First-principles data

r²SCAN+rVV10 gives F-43m CdSe(110) on I-42d AgInSe2(110) a W_sep of 0.90 J/m^2, a shortest interatomic distance across the interface of 2.60 Å and an interface dipole potential step of -0.10 eV.

r²SCAN+rVV10 gives Pm-3m PbTiO3(100)/Cmc2_1 Bi2GeO5(100) a W_sep of 1.73 J/m^2, a shortest interatomic distance across the interface of 1.98 Å and an interface dipole barrier of -0.36 eV.

r²SCAN+rVV10 gives I-42d CuInS2(101)/I-42d AgGaS2(101) a W_sep of 1.26 J/m^2, a shortest interatomic distance across the interface of 2.30 Å and an interface dipole potential step of -0.13 eV.

r²SCAN+rVV10 predicts that Au(111) bonded to MgF2(110) (rutile type) (remark: this method failed a lab check: a work of adhesion's change between two substrates) has a W_sep of 0.44 J/m^2, a work of adhesion (capped at twice the metal surface energy) of 0.44 J/m^2 and a contact angle of 130 degrees.

r²SCAN+rVV10 gives I4/m Nb5Te4(110)/Pm-3m YMg(110) a W_sep of 1.48 J/m^2, a shortest interatomic distance across the interface of 2.74 Å and a work function difference (film minus the substrate) of 0.16 eV.

r²SCAN+rVV10 gives R-3 BaSnF6(11-20) on R-3m Bi2Se3(0001) a W_sep of 0.20 J/m^2, a shortest interatomic distance across the interface of 2.96 Å and an interface dipole barrier of -0.01 eV.

r²SCAN+rVV10 gives Ia-3 Sc2O3(100) on Pm-3m Mg3NF3(100) a W_sep of 1.06 J/m^2, a shortest interatomic distance across the interface of 1.99 Å and an interface dipole barrier of -0.52 eV.

r²SCAN+rVV10 gives Im-3m Cs(111)/Fd-3m ScNi2(111) a W_sep of 1.32 J/m^2, a shortest interatomic distance across the interface of 3.52 Å and a work function difference (film minus the substrate) of -2.75 eV.

r²SCAN+rVV10 gives Fm-3m Cu(111)/R-3m Ba3Nb2O8(0001) (remark: this method failed a lab check: work of separation) a W_sep of 0.46 J/m^2.

r²SCAN+rVV10 gives I-42d MgGeAs2(100)/I4_1/amd NbBO4(100) a W_sep of 1.05 J/m^2, a shortest interatomic distance across the interface of 1.96 Å and an interface dipole barrier of -0.39 eV.

r²SCAN+rVV10 gives P2/c MgWO4(010) on Pnma Sr2Si(100) a W_sep of 0.91 J/m^2, a shortest interatomic distance across the interface of 2.45 Å and an interface dipole barrier of 1.27 eV.

r²SCAN+rVV10 predicts that C2/m CuAl(001)/I4/mmm NbGa3(001) has a W_sep of 2.48 J/m^2, a shortest interatomic distance across the interface of 2.32 Å and a work function difference (film minus the substrate) of 0.05 eV.